DFT results

amorphous In-Ga-Zn oxide (In:Ga:Zn = 3:1:2), O atom (neighbours Ga at 1.85 Å (which has 4 O), Zn at 2.00 Å (3 O), In at 2.05 Å (5 O), Zn at 2.42 Å (6 O); 2.78 Å from the defect) at an O vacancy (charge 0; the missing O was bonded to 1 In and 2 Zn; nearest metals Zn at 1.7 Å, Zn at 1.8 Å, In at 1.8 Å, In at 3.2 Å and Ga at 3.5 Å), 1 eV broadening, energy scale calibrated to ZnO's measured peak / r²SCAN with a full core hole (remark: such values missed their lab check; a learned potential made the glass) / oxygen K-edge XAS onset (0.25 Mb cross-section threshold) 531.99 eV / O K-edge XAS intensity-weighted average energy (IWAE, 528–548 eV) 538.59 eV / E$_{peak}$ (O K-edge XAS, peak 1 of 5) 533.8 eV / O K-edge absorption peak energy (2nd of 5 peaks) 535.3 eV / O K-edge absorption peak energy (3rd of 5 peaks) 538.4 eV / energy position of peak 4 of 5 in the O K-edge X-ray absorption near-edge structure 541.1 eV
amorphous indium gallium zinc oxide with an atomic ratio of In:Ga:Zn = 3:2:1, O atom (neighbours Zn at 2.01 Å (which has 5 O), In at 2.11 Å (5 O), In at 2.17 Å (6 O), In at 2.26 Å (6 O)), defect-free, quenched sample 6, 1 eV broadening, energy scale calibrated to ZnO's measured peak / LAK with a full core hole on r²SCAN geometries (remark: such values missed their lab check; a learned potential made the glass) / oxygen K-edge XAS onset (0.25 Mb cross-section threshold) 531.46 eV / O K-edge XAS intensity-weighted average energy (IWAE, 528–548 eV) 538.57 eV / E$_{peak}$ (O K-edge XAS, peak 1 of 4) 533.1 eV / O K-edge absorption peak energy (2nd of 4 peaks) 535.1 eV / O K-edge absorption peak energy (3rd of 4 peaks) 537.9 eV / energy position of peak 4 of 4 in the O K-edge X-ray absorption near-edge structure 544.4 eV
amorphous Ga-Zn-O with Ga:Zn = 5:1, O atom (neighbours Ga at 1.91 Å (which has 4 O), Ga at 1.93 Å (4 O), Ga at 2.00 Å (4 O); 2.1 Å from the defect) at an O vacancy (charge +2; the missing O was bonded to 3 Ga; nearest metals Ga at 1.9 Å, Ga at 2.8 Å, Ga at 2.9 Å, Ga at 3.1 Å and Ga at 3.6 Å), 1 eV broadening, energy scale calibrated to ZnO's measured peak / r²SCAN with a full core hole (remark: such values missed their lab check; a learned potential made the glass; includes a lasting rearrangement of the glass) / oxygen K-edge XAS onset (0.25 Mb cross-section threshold) 532.53 eV / O K-edge XAS intensity-weighted average energy (IWAE, 528–548 eV) 538.46 eV / E$_{peak}$ (O K-edge XAS, peak 1 of 2) 533.7 eV / O K-edge absorption peak energy (2nd of 2 peaks) 542.0 eV
amorphous In-Zn-O with In:Zn = 1:2, O atom (of a hydroxyl; neighbours Zn at 1.95 Å (which has 4 O), Zn at 1.97 Å (4 O), Zn at 2.03 Å (4 O); H at 1.028 Å; 1.03 Å from the defect) at interstitial H (charge +1; as a hydroxyl; nearest metals Zn at 2.3 Å, Zn at 2.4 Å, Zn at 2.6 Å, Zn at 2.6 Å and Zn at 2.6 Å), 1 eV broadening, energy scale calibrated to ZnO's measured peak / r²SCAN with a full core hole (remark: such values missed their lab check; a learned potential made the glass) / oxygen K-edge XAS onset (0.25 Mb cross-section threshold) 533.73 eV / O K-edge XAS intensity-weighted average energy (IWAE, 528–548 eV) 539.72 eV / E$_{peak}$ (O K-edge XAS, peak 1 of 2) 537.0 eV / O K-edge absorption peak energy (2nd of 2 peaks) 539.7 eV
amorphous In-Ga-O with In:Ga = 2:1, O atom (neighbours Ga at 1.95 Å (which has 4 O), In at 2.23 Å (6 O), In at 2.24 Å (5 O), In at 2.35 Å (6 O); 2.42 Å from the defect) at an O vacancy (charge 0; the missing O was bonded to 2 In and 1 Ga; nearest metals In at 1.9 Å, In at 2.1 Å, Ga at 2.2 Å, In at 3.6 Å and In at 3.6 Å), 1 eV broadening, energy scale calibrated to ZnO's measured peak / r²SCAN with a full core hole (remark: such values missed their lab check; a learned potential made the glass; it may ionize in a larger cell) / oxygen K-edge XAS onset (0.25 Mb cross-section threshold) 531.37 eV / O K-edge XAS intensity-weighted average energy (IWAE, 528–548 eV) 538.17 eV / E$_{peak}$ (O K-edge XAS, peak 1 of 3) 533.5 eV / O K-edge absorption peak energy (2nd of 3 peaks) 539.0 eV / O K-edge absorption peak energy (3rd of 3 peaks) 546.1 eV
amorphous In-Zn-O with In:Zn = 5:1, O atom (neighbours Zn at 2.04 Å (which has 4 O), In at 2.07 Å (5 O), In at 2.16 Å (6 O), In at 2.52 Å (6 O); 2.38 Å from the defect) at an O vacancy (charge +2; the missing O was bonded to 4 In; nearest metals In at 2.4 Å, In at 2.4 Å, In at 2.5 Å, In at 2.6 Å and Zn at 3.7 Å), 1 eV broadening, energy scale calibrated to ZnO's measured peak / LAK with a full core hole on r²SCAN geometries (remark: such values missed their lab check; a learned potential made the glass) / oxygen K-edge XAS onset (0.25 Mb cross-section threshold) 530.93 eV / O K-edge XAS intensity-weighted average energy (IWAE, 528–548 eV) 538.38 eV / E$_{peak}$ (O K-edge XAS, peak 1 of 4) 532.9 eV / O K-edge absorption peak energy (2nd of 4 peaks) 535.5 eV / O K-edge absorption peak energy (3rd of 4 peaks) 539.9 eV / energy position of peak 4 of 4 in the O K-edge X-ray absorption near-edge structure 544.8 eV
amorphous Ga-Zn oxide (Ga:Zn = 1:2), O atom (neighbours Ga at 1.87 Å (which has 4 O), Zn at 1.96 Å (4 O), Zn at 2.03 Å (4 O), Zn at 2.12 Å (4 O); 2.69 Å from the defect) at an O vacancy (charge +2; the missing O was bonded to 1 Ga and 2 Zn; nearest metals Zn at 2.3 Å, Zn at 2.6 Å, Ga at 2.9 Å, Zn at 3.1 Å and Zn at 3.1 Å), 1 eV broadening, energy scale calibrated to ZnO's measured peak / LAK with a full core hole on r²SCAN geometries (remark: such values missed their lab check; a learned potential made the glass) / oxygen K-edge XAS onset (0.25 Mb cross-section threshold) 532.62 eV / O K-edge XAS intensity-weighted average energy (IWAE, 528–548 eV) 538.35 eV / energy of the absorption maximum in the single-peaked O K-edge spectrum 535.9 eV
low-density a-InGaZnO$_4$ (ρ = 5.24 g/cm³), hydroxyl's O at interstitial H (charge +1) / r²SCAN with a full core hole (remark: such values missed their lab check; a learned potential made the glass; some sites aren't minima in HSE06; some sites include a lasting rearrangement of the glass) / mean O K-edge onset energy of the 6 sites coordinated by 2 In and 1 Zn (at a cross section of 0.25 Mb, 1 eV broadening, aligned to the experimental ZnO peak) 533.30 eV / mean O K-edge onset energy of the 5 sites coordinated by 1 In and 1 Ga (at a cross section of 0.25 Mb, 1 eV broadening, aligned to the experimental ZnO peak) 533.47 eV / mean O K-edge absorption onset over the 3 sites bonded to 1 In, 1 Ga and 1 Zn (cross-section threshold 0.25 Mb, 1 eV broadening, calibrated to the measured ZnO peak) 533.87 eV / O K-edge onset for O bonded to 3 Zn (σ = 0.25 Mb, 1 eV broadening, calibrated to expt. ZnO peak, avg. of 3 sites) 533.56 eV / O K-edge XAS centroid (528–548 eV, 1 eV broadening, calibrated to the measured ZnO peak, averaged over 36 sites) 539.30 eV
amorphous In-Zn-O with In:Zn = 1:3, O atom (neighbours Zn at 1.95 Å (which has 4 O), Zn at 1.97 Å (4 O), Zn at 2.08 Å (5 O), Zn at 2.12 Å (5 O)), defect-free, quenched sample 7, rearranged to a lower form, 1 eV broadening, energy scale calibrated to ZnO's measured peak / LAK with a full core hole on r²SCAN geometries (remark: such values missed their lab check; a learned potential made the glass) / oxygen K-edge XAS onset (0.25 Mb cross-section threshold) 531.52 eV / O K-edge XAS intensity-weighted average energy (IWAE, 528–548 eV) 538.52 eV / E$_{peak}$ (O K-edge XAS, peak 1 of 2) 534.0 eV / O K-edge absorption peak energy (2nd of 2 peaks) 540.2 eV
amorphous indium gallium zinc oxide with an atomic ratio of In:Ga:Zn = 1:4:1, O atom (of a hydroxyl; neighbours Ga at 1.91 Å (which has 4 O), Zn at 2.19 Å (4 O), In at 2.37 Å (6 O); H at 0.989 Å; 0.99 Å from the defect) at interstitial H (charge +1; as a hydroxyl; nearest metals Ga at 2.3 Å, Zn at 2.3 Å, Ga at 2.4 Å, Ga at 2.5 Å and In at 2.8 Å), 1 eV broadening, energy scale calibrated to ZnO's measured peak / LAK with a full core hole on r²SCAN geometries (remark: such values missed their lab check; a learned potential made the glass) / oxygen K-edge XAS onset (0.25 Mb cross-section threshold) 534.07 eV / O K-edge XAS intensity-weighted average energy (IWAE, 528–548 eV) 539.56 eV / E$_{peak}$ (O K-edge XAS, peak 1 of 3) 537.7 eV / O K-edge absorption peak energy (2nd of 3 peaks) 539.3 eV / O K-edge absorption peak energy (3rd of 3 peaks) 544.6 eV
amorphous indium gallium zinc oxide with an atomic ratio of In:Ga:Zn = 1:1:2, O atom (neighbours In at 2.05 Å (which has 6 O), In at 2.08 Å (6 O), In at 2.15 Å (6 O), Zn at 2.49 Å (5 O)), defect-free, quenched sample 5, 1 eV broadening, energy scale calibrated to ZnO's measured peak / LAK with a full core hole on r²SCAN geometries (remark: such values missed their lab check; a learned potential made the glass) / oxygen K-edge XAS onset (0.25 Mb cross-section threshold) 531.61 eV / O K-edge XAS intensity-weighted average energy (IWAE, 528–548 eV) 538.15 eV / E$_{peak}$ (O K-edge XAS, peak 1 of 3) 533.6 eV / O K-edge absorption peak energy (2nd of 3 peaks) 537.6 eV / O K-edge absorption peak energy (3rd of 3 peaks) 540.5 eV
amorphous indium gallium zinc oxide with an atomic ratio of In:Ga:Zn = 2:1:3, O atom (neighbours Ga at 1.86 Å (which has 4 O), Zn at 1.96 Å (4 O), Zn at 2.05 Å (4 O), In at 2.26 Å (6 O)), defect-free, quenched sample 3, 1 eV broadening, energy scale calibrated to ZnO's measured peak / r²SCAN with half a core hole (remark: such values missed their lab check; a learned potential made the glass) / oxygen K-edge XAS onset (0.25 Mb cross-section threshold) 532.42 eV / O K-edge XAS intensity-weighted average energy (IWAE, 528–548 eV) 538.91 eV / E$_{peak}$ (O K-edge XAS, peak 1 of 2) 534.7 eV / O K-edge absorption peak energy (2nd of 2 peaks) 537.8 eV